DFT results

* LuAuAl (P31m, trigonal): HSE06 hybrid DFT near-Fermi-level density of states (DOS, window half-width ≈ 0.4 eV) 0.395 states/eV per atom